crystal; system; functional; remark; distance from the In atom to its nearest neighbour, C (charge 0) [Å]; displacement of the In atom from the lattice site (charge 0) [Å]; distance from the In atom to its nearest neighbour, C (charge -1) [Å]; displacement of the In atom from the lattice site (charge -1) [Å]
beta-SiC; In dopant on a Si site (InSi); DD-RSH-CAM; this charge state isn't settled; 2.11; 0.02; 2.13; 0.00